{"formula": "CsRbScInF6", "sg": "F-43m", "xc": "DFT (LDA)", "remark": "doubtful: it includes the strain energy of another functional's geometry", "energy of mixing from Cs2ScInF6 and Rb2ScInF6 in the Fm-3m structure [meV/atom]": 0.976}